Compound  Space group  Case  Method  Remark  Specific surface energy [J m⁻²]
L12 Pd3Sn  Pm-3m  (311) surface, 6.0 Å film  hybrid DFT (HSE06)  doubtful: it includes the strain energy of another functional's geometry  1.42